With HSEsol, we obtain for the (001) facet of beta-LiAlH₄ (film 7.8 angstroms in thickness) a theoretical smallest direct gap of 5.330 eV.